Pt₂InAl (space group Pmmm, No. 47) by r²SCAN → unscreened plasma energy of free electrons 6.60 eV, least unscreened plasma energy over polarisations 5.38 eV, lowest plasmon 18.14 eV, plasmonic quality −ε1/ε2 at 633 nm 0.43, sunlight absorbed by an opaque piece 36 %, daylight through a 10 nm film 28 %
HfMnGe (space group I4/mmm) by r²SCAN → unscreened plasma energy of free electrons 3.39 eV, least unscreened plasma energy over polarisations 2.49 eV, lowest plasmon 17.81 eV, sunlight absorbed by an opaque piece 50 %, daylight through a 10 nm film 31 %, width of hyperbolic range 0.00 eV
ScCu4Zn8 (space group I4/mmm) by r²SCAN → unscreened plasma energy of free electrons 4.87 eV, least unscreened plasma energy over polarisations 4.82 eV, lowest plasmon 12.94 eV, plasmonic quality −ε1/ε2 at 633 nm 1.1, sunlight absorbed by an opaque piece 29 %, daylight through a 10 nm film 34 %
ScPd6Cu5 (space group Cmmm) by r²SCAN → unscreened plasma energy of free electrons 4.64 eV, least unscreened plasma energy over polarisations 4.20 eV, plasmonic quality −ε1/ε2 at 633 nm 0.22, sunlight absorbed by an opaque piece 38 %, daylight through a 10 nm film 21 %, width of hyperbolic range 0.00 eV
LaY₄S₆ (space group Cmcm, No. 63) by r²SCAN → unscreened plasma energy of free electrons 3.28 eV, least unscreened plasma energy over polarisations 1.28 eV, lowest plasmon 2.12 eV, width of clear window above plasmon 0.00 eV, plasmonic quality −ε1/ε2 at 633 nm 0.51, sunlight absorbed by an opaque piece 54 %
Y₄NiPd₃ (space group Pm, No. 6) by r²SCAN → unscreened plasma energy of free electrons 3.65 eV, least unscreened plasma energy over polarisations 2.99 eV, lowest plasmon 11.40 eV, plasmonic quality −ε1/ε2 at 633 nm 0.13, sunlight absorbed by an opaque piece 42 %, daylight through a 10 nm film 29 %
RhPt₅Sn₂ (space group Pbam, No. 55) by r²SCAN → unscreened plasma energy of free electrons 2.35 eV, lowest plasmon 22.48 eV, sunlight absorbed by an opaque piece 41 %, daylight through a 10 nm film 11 %, width of hyperbolic range 0.00 eV, mean interband ε2 from 800 to 2500 nm 24
ScZr₄P₅ (space group I4/mmm, No. 139) by r²SCAN → unscreened plasma energy of free electrons 5.77 eV, least unscreened plasma energy over polarisations 5.37 eV, lowest plasmon 18.54 eV, sunlight absorbed by an opaque piece 44 %, daylight through a 10 nm film 43 %, width of hyperbolic range 0.00 eV
CoNiRh₂ (space group P4/mmm, No. 123) by r²SCAN → unscreened plasma energy of free electrons 6.98 eV, plasmonic quality −ε1/ε2 at 633 nm 0.47, sunlight absorbed by an opaque piece 27 %, daylight through a 10 nm film 14 %, width of hyperbolic range 0.00 eV, mean interband ε2 from 800 to 2500 nm 46
CuIn₈ (space group I4/mmm, No. 139) by r²SCAN → unscreened plasma energy of free electrons 8.49 eV, least unscreened plasma energy over polarisations 8.41 eV, lowest plasmon 11.24 eV, plasmonic quality −ε1/ε2 at 633 nm 2.8, sunlight absorbed by an opaque piece 10 %, daylight through a 10 nm film 15 %
Ni₃Al₂Si (space group Cmmm, No. 65) by r²SCAN → unscreened plasma energy of free electrons 5.65 eV, least unscreened plasma energy over polarisations 4.28 eV, lowest plasmon 19.10 eV, sunlight absorbed by an opaque piece 44 %, daylight through a 10 nm film 28 %, width of hyperbolic range 0.00 eV
Sr₂Au₃GaAl₄ (space group P4̄m2, No. 115) by r²SCAN → unscreened plasma energy of free electrons 5.18 eV, least unscreened plasma energy over polarisations 3.45 eV, lowest plasmon 12.38 eV, plasmonic quality −ε1/ε2 at 633 nm 0.85, sunlight absorbed by an opaque piece 33 %, daylight through a 10 nm film 31 %